When BaSrZrPbO6 [F-43m] is calculated with PBE, the formation energy is -2.46 eV/atom.

When Sc₂YInO₆ [R3] (+1.5% biaxial strain parallel to (0001)) is calculated with GW (G0W0@PBE), the calculated band gap is 4.83 eV.

We ran LDA on P₂TeO₈ [Pnnm] (starting from orthorhombic Pnnm) (remark: doubtful: it includes the strain energy of another functional's geometry) and found that its formation energy is -1.82 eV/atom.

When Mo4S7Se [Cm] is calculated with PBE+D3(BJ), the formation energy is -0.98 eV/atom.

When ordered Ge₀.₆₂₅Si₀.₃₇₅ [P3m1] (at a pressure of 1 GPa) is calculated with PBE, the volume is 22.2 Å³/atom.

We ran r2SCAN+D4 on a free-standing 2D crystal of InSb₃Se₆ (remark: doubtful) and found that its ionization potential is 5.35 eV.

When ScBi2SbS6 [R3m] is calculated with LDA, the formation energy is -0.78 eV/atom.

We ran CHGNet 0.3.0 (machine-learned potential) on cubic CaVO3 [Pm-3m] (at 3 GPa) and found that its volume is 11.2 Å³/atom.